Computed values

## In2Al5GaSb2As6 (Fmm2)
PET-OMat-S (machine-learned potential) results
cell volume per atom: 26.6 A^3/atom